HSE run on Cu2SnSTeSe (P21) finished: theoretical energy band gap = 0.60 eV